amorphous carbon-doped silicon oxide (SiCOH) with a methyl/Si molar ratio of one third (represented by Si30C10O55H30), reaction Si-O + HCl → Si-Cl + H-O of one molecule with one Si-O bond, site selected as typical, Si–O distance 1.63 Å, first shell of 3 O and 1 C for the attacked Si and 2 Si for the leaving O, Si–O–Si = 144°; r²SCAN+rVV10 (remark: the glass is a bond-switching model; the highest of 2 saddles); transition-state ΔZPE with respect to the free molecule and the bare glass 0.11 eV
SrTiO3 in the amorphous state, reaction Sr-O + H2O → Sr-OH + H-O of one molecule with one Sr-O bond, at a representative 2.65 Å Sr–O bond, with the attacked Sr coordinated by 7 O, and the leaving O by 1 Ti and 3 Sr at 101°, 116° and 125° to that bond; r²SCAN+rVV10 (remark: a learned potential made the glass; other bonds change too; rough, as the saddle's unstable mode wasn't resolved; a higher saddle may lie on the way); transition-state ΔZPE with respect to the free molecule and the bare glass 0.03 eV
Si(100)-(2×1):Cl with one Cl on each dimer atom, etch step (*Ge)(*Si)SiCl2 + Cl(g) → (*Si)SiCl3 + *Ge• (Cl• breaking the Si-Ge back bond, from the Si side; once the site has reacted with 1 Cl2; Ge in place of one of the site's Si neighbours), surface unit cell of 1.18 nm²; r²SCAN+rVV10 (remark: includes the strain of a crowded layer; without the halogen atom's spin-orbit coupling); zero-point energy correction to the transition-state energy, relative to the separated reactants 0.01 eV; zero-point energy correction to the pre-reaction adsorption energy 0.01 eV; reaction ZPE change, ΔZPE_rxn (product minus separated reactants) 0.05 eV
amorphous SiOCN containing 11 atomic percent hydrogen (modeled as Si40O40N18C10H14), reaction Si-N + H2 → Si-H + H-N of one molecule with one Si-N bond, at a representative 1.73 Å Si–N bond, attacked Si coordinated by 2 O, 1 N and 1 C, leaving N by 3 Si at 116° and 118° to the bond; r²SCAN+rVV10 (remark: the glass is a bond-switching model; the attacked bond doesn't fully break); transition-state ΔZPE with respect to the free molecule and the bare glass 0.14 eV; ZPE correction to the reaction energy (from the gas-phase molecule and pristine glass) 0.30 eV
amorphous sp²-bonded BN, reaction B-N + H2 → B-H + H-N of one molecule with one B-N bond, at one 1.44 Å bond picked as typical, with the attacked B bonded to 3 N, and the leaving N to 3 B at angles of 110° and 119° to the bond; r²SCAN+rVV10 (remark: the glass is a bond-switching model; other bonds change too); transition-state ΔZPE with respect to the free molecule and the bare glass 0.18 eV
Ga2O3 in the amorphous state, reaction Ga-O + H2O → Ga-OH + H-O of one molecule with one Ga-O bond, attack on the Ga of an GaO5 unit at one 1.89 Å bond chosen for a low saddle point, leaving O shared by 3 Ga at 103° and 118° to that bond; r²SCAN+rVV10 (remark: a learned potential made the glass; rough, as the saddle's unstable mode wasn't resolved); transition-state ΔZPE with respect to the free molecule and the bare glass 0.03 eV
a-InGaZnO4 (6.9 OH/nm²), reaction O-H* + Ru(EtCp)2 → O-Ru(EtCp)* + EtCpH (Ru(EtCp)2 = bis(ethylcyclopentadienyl)ruthenium), 1.16 nm² surface unit cell; r²SCAN+rVV10 (remark: one patch of a glass that a learned potential made; the slab has a lower form); zero-point energy correction to the transition-state energy relative to the separated reactants -0.02 eV
β-Si3N4(0001) bearing 6.0 NH2 groups and 6.0 NH groups per nm², reaction N-H* + ZrCl4 → N-ZrCl3* + HCl (first ligand exchange), surface cell area 1.50 nm²; r²SCAN+rVV10; zero-point energy correction to the transition-state energy relative to the separated reactants -0.08 eV; ΔE_ZPE of the overall reaction, from separated reactants to separated products -0.12 eV
bare Ru(0001), reaction C6H17N2Si* + H2O → SiMe2(NMe2)2 + OH* at a full inhibitor layer of bis(dimethylamino)dimethylsilane (bound by SiMe2(NMe2)2 → SiC6H17N2* + ½ H2; 1.9 per nm²), 1.57 nm² cell; r²SCAN+rVV10 (remark: the reference surface relaxed to a lower form); zero-point energy correction to the transition-state energy relative to the separated reactants -0.08 eV
SiN:H (amorphous, H content 20 at.%, model Si44N62H26), reaction Si-N + H2 → Si-H + H-N of one molecule with one Si-N bond, for one representative 1.71 Å Si–N bond, attacked Si coordinated by 4 N, leaving N by 3 Si, at 111° and 131° to the breaking bond; r²SCAN+rVV10 (remark: the glass is a bond-switching model; other bonds change too; the highest of 2 saddles; the attacked bond doesn't fully break); transition-state ΔZPE with respect to the free molecule and the bare glass 0.17 eV
(101)-oriented α-cristobalite SiO2 with 4.9 single surface silanol groups per square nanometer, etch step (*O)2ZrF2 + HF(g) + H2O(g) → (*O)ZrF3···*OH + H2O(g) (HF adding across the Zr-O back bond, with H2O as the proton's relay; once the site has reacted with 1 HF; Zr in place of the reacting Si atom; the site also has a dative bond to *OH), 1.63 nm² supercell; r²SCAN+rVV10; ZPE correction to the transition-state energy relative to the separated reactants 0.16 eV; ZPE contribution to the overall reaction energy (reactants and products both separated) 0.10 eV
hydrogenated amorphous silicon carbonitride (SiCN:H) with 39% H (modelled as Si36N22C28H54), reaction Si-N + CH3OH → Si-OCH3 + H-N of one molecule with one Si-N bond, at one 1.75 Å bond picked for a low transition state, with the attacked Si bonded to 1 H and 3 N, and the leaving N to 3 Si at angles of 113° and 122° to the bond; r²SCAN+rVV10 (remark: the glass is a bond-switching model; the highest of 2 saddles); transition-state ΔZPE with respect to the free molecule and the bare glass -0.08 eV
porous low-k organosilicate glass (SiCOH) with two methyl groups per three Si atoms (simulated as Si27C18O45H54), reaction Si-O + HCl → Si-Cl + H-O of one molecule with one Si-O bond, scission of a representative 1.61 Å bond, with 4 O around the attacked silicon and 2 Si subtending 149° at the leaving oxygen; r²SCAN+rVV10 (remark: the glass is a bond-switching model; rough, as the saddle's unstable mode wasn't resolved); transition-state ΔZPE with respect to the free molecule and the bare glass 0.10 eV
bare Si(001)-2×1 surface, reaction AsH3(g) → AsH2* + H* (dissociative adsorption) at the two atoms of one dimer (bare Ge and bare Ge), surface cell area 2.36 nm²; r²SCAN+rVV10; zero-point energy correction to the transition-state energy relative to the separated reactants -0.03 eV; difference in zero-point energy between the product and the separated reactants (product minus reactants) 0.05 eV
Al2O3 in the amorphous state, reaction Al-O + H2S → Al-SH + H-O of one molecule with one Al-O bond, for one representative 1.75 Å Al–O bond, attacked Al coordinated by 4 O, leaving O by 3 Al, at 123° and 132° to the breaking bond; r²SCAN+rVV10 (remark: a learned potential made the glass; other bonds change too; the attacked bond doesn't fully break); transition-state ΔZPE with respect to the free molecule and the bare glass 0.14 eV; ZPE correction to the reaction energy (from the gas-phase molecule and pristine glass) 0.18 eV
H-covered 4H-SiC(11-20), reaction SiH2(g) + H* → SiH3* (insertion in a surface bond) at a surface Si atom, 1.07 nm² cell; r²SCAN+rVV10 (remark: a structure isn't fully relaxed); zero-point energy correction to the transition-state energy relative to the separated reactants 0.08 eV; ΔZPE_ads before reaction 0.10 eV; difference in zero-point energy between the product and the separated reactants (product minus reactants) 0.14 eV
a-SiO2 with OH:Si = 1:6 (Si36O75H6 cell), reaction Si-OH + HCl → Si-Cl + H2O of one molecule with one Si-OH bond, attack at Si in 4-fold O coordination, leaving O attached to 1 H and 1 Si with a bond angle of 118°, at one 1.62 Å bond selected for a low-energy TS; r²SCAN+rVV10 (remark: the glass is a bond-switching model; rough, as the saddle's unstable mode wasn't resolved; a higher saddle may lie on the way); transition-state ΔZPE with respect to the free molecule and the bare glass 0.12 eV
Hf2Si2O5N2 in the amorphous state, reaction Si-O + H2O → Si-OH + H-O of one molecule with one Si-O bond, at a single typical bond 1.59 Å long, where the attacked silicon has 4 Si–O bonds and the leaving oxygen has 1 O–Si and 1 O–Hf bonds 129° apart; r²SCAN+rVV10 (remark: a learned potential made the glass; the attacked bond doesn't fully break); transition-state ΔZPE with respect to the free molecule and the bare glass 0.02 eV
amorphous SiBCN with 8% H (modelled as Si28B24N54C8H10), reaction Si-C + H2O → Si-OH + H-C of one molecule with one Si-C bond, at one 1.82 Å bond picked for a low transition state, with the attacked Si bonded to 3 N and 1 C, and the leaving C to 1 B and 2 Si at angles of 106° and 133° to the bond; r²SCAN+rVV10 (remark: the glass is a bond-switching model; other bonds change too; this glass's gap and easiest reactions may be those of defects; the attacked bond doesn't fully break; counted from a lower form of the glass); transition-state ΔZPE with respect to the free molecule and the bare glass -0.05 eV; ZPE correction to the reaction energy (from the gas-phase molecule and pristine glass) 0.08 eV
Si2N2O in the amorphous state, reaction Si-O + HBr → Si-Br + H-O of one molecule with one Si-O bond, for one 1.62 Å Si–O bond selected for low transition-state energy, attacked Si coordinated by 2 O and 2 N, leaving O by 2 Si, Si–O–Si angle 120°; r²SCAN+rVV10 (remark: a learned potential made the glass; rough, as the saddle's unstable mode wasn't resolved; the attacked bond doesn't fully break; a higher saddle may lie on the way); transition-state ΔZPE with respect to the free molecule and the bare glass 0.08 eV
amorphous hydrogenated silicon carbide (a-SiC:H) containing 42 at.% hydrogen (Si40C44H60 model), reaction Si-CH3 + H2 → Si-H + CH4 of one molecule with one Si-CH3 bond, at a representative 1.88 Å Si–C bond, with the attacked Si coordinated by 4 C, and the leaving C by 3 H and 1 Si at 109°, 112° and 113° to that bond; r²SCAN+rVV10 (remark: the glass is a bond-switching model; other bonds change too); transition-state ΔZPE with respect to the free molecule and the bare glass 0.13 eV
Al3O3N in the amorphous state, reaction Al-N + H2O → Al-OH + H-N of one molecule with one Al-N bond, at one 1.87 Å Al–N bond selected for a low transition-state energy, attacked Al coordinated by 2 O and 2 N, leaving N by 4 Al at 82°, 110° and 156° to that bond; r²SCAN+rVV10 (remark: a learned potential made the glass); transition-state ΔZPE with respect to the free molecule and the bare glass 0.00 eV
α-AlF3(11-20) slab, ligand transfer F* + TiCl4 → Cl* + TiFCl3, which hands Cl to a top Al atom (originally bonded to 5 F), surface unit cell of 1.39 nm²; r²SCAN+rVV10; zero-point energy correction to the transition-state energy, relative to the separated reactants 0.04 eV; zero-point contribution to the reaction energy with reactants and products both at infinite separation -0.01 eV
PSG with a cation fraction P/(P + Si) of 1/9 (model Si32P4O74), reaction P=O + NH3 → P(NH2)-OH of one molecule with one P=O bond, one reacting P=O bond (1.45 Å, chosen for a low TS), attacked P center bonded to 4 O in all, the bond's O to 1 P; r²SCAN+rVV10 (remark: the glass is a bond-switching model); transition-state ΔZPE with respect to the free molecule and the bare glass 0.01 eV; ZPE correction to the reaction energy (from the gas-phase molecule and pristine glass) 0.12 eV